Calculated properties

LiHfNiGa (F-43m) by r2SCAN meta-GGA -> mean Bader charge on lithium atoms 0.81 e, mean Bader charge on hafnium atoms 1.34 e, mean Bader charge on nickel atoms -1.42 e, mean Bader charge on gallium atoms -0.73 e